r2SCAN run on AuBe in P213 finished: phonon-limited resistivity at 300 K = 24.5 μΩ cm
PBEsol run on K3Na3Sb2AsH3 in R3 finished: volume = 26.7 Å³/atom
WC run on KNa3Pt2H4 in No. 115 finished: formation energy = -0.29 eV/atom
r2SCAN run on Sr2MnSeO6 in No. 87, on the lattice of Sr2MnTeO6 finished: largest spin moment on one atom = 2.887 μB
PBEsol run on CaMgCu in No. 107 (remark: doubtful) finished: density of states within about 0.2 eV of the Fermi level = 0.558 states/eV per atom
r2SCAN run on Al4NP2As in No. 115 finished: density = 3.010 g/cm³, mean distance to the nearest neighbour = 2.230 Å, lattice constant a = 3.731 Å, lattice constant c = 10.26 Å, mean distance from the Al site to its 4 nearest neighbours = 2.275 Å
r²SCAN+D3(BJ)-ATM run on AgInS2 in No. 31 finished: density of states within about 0.2 eV of the Fermi level = 0.039 states/eV per atom
rVV10 run on PbSb2S4 in No. 166 finished: volume = 25.7 Å³/atom
HISS run on SrSc2HfO6 in No. 146 finished: calculated band gap = 7.19 eV
PET-MAD-S 1.6 (machine-learned potential) run on V2BC in No. 38 (remark: without LO-TO splitting) finished: highest zone-center phonon frequency = 684 cm-1
r2SCAN run on MgZn2SeTe2 in No. 44 finished: lattice constant a = 4.304 Å, lattice constant b = 12.83 Å, lattice constant c = 6.086 Å, density = 4.836 g/cm³, mean distance to the nearest neighbour = 2.548 Å, shortest distance from Zn to its first shell of neighbours = 2.471 Å
PET-OMat-S (machine-learned potential) run on Mg2Rh3In in No. 65 finished: volume = 15.8 Å³/atom
r2SCAN run on TiCu5 in No. 65 finished: density of states within about 0.2 eV of the Fermi level = 0.701 states/eV per atom
r2SCAN run on CaRhAl4Si2 in No. 123, on the lattice of SrRhAl4Si2 finished: resistivity from phonons at 300 K (in the basal plane) = 24.94 μΩ cm, resistivity from phonons at 300 K (along c) = 43.72 μΩ cm, electron-phonon coupling constant λ = 0.345, electrons' mean free path at 300 K = 10.08 nm
r2SCAN run on CuIn2SnBi in No. 156 (remark: without LO-TO splitting) finished: highest zone-center phonon frequency = 161 cm-1
PET-OMAD-S (machine-learned potential) run on Al3As2Sb in No. 36 (remark: without LO-TO splitting) finished: highest zone-center phonon frequency = 359 cm-1
vdW-DF3-opt2 run on Na2Pt3Se4 in Fmmm (remark: doubtful: it relaxed to a cell whose proportions differ from the given one's by over 8%) finished: density of states within about 0.2 eV of the Fermi level = 0.179 states/eV per atom
PBEsol run on AlB2-type TiB2, -0.75% uniaxial strain along [11-20] finished: density of states within about 0.2 eV of the Fermi level = 0.129 states/eV per atom, energy relative to the unstrained cell = 0.970 meV/atom, uniaxial stress, positive in tension = -4.967 GPa
r2SCAN run on BaTiP2S8 in P-3, +4.5% biaxial strain in the (0001) plane finished: volume = 23.6 Å³/atom
LAK run on Ti3MgC in No. 221 finished: density of states within about 0.2 eV of the Fermi level = 0.547 states/eV per atom
r2SCAN run on CdN6 in No. 5, at 10 GPa (remark: doubtful: two programs disagree under PBEsol) finished: shortest distance from Cd to its first shell of neighbours = 2.183 Å, longest distance from Cd to its first shell of neighbours = 2.643 Å
PBEsol run on FeB in Cmcm, +1.2% biaxial strain in the (001) plane finished: calculated band gap = 0.00 eV; vs expt.: unstrained FeB (Pnma): band gap = 0 eV (a metal, no gap)
PET-OMat-S (machine-learned potential) run on MgPb2Sn3Te6 in C2/m finished: volume = 32.9 Å³/atom
r2SCAN run on Sr4As2N in I4/mmm, on the lattice of Sr4Au2N finished: density of states within about 0.2 eV of the Fermi level = 0.734 states/eV per atom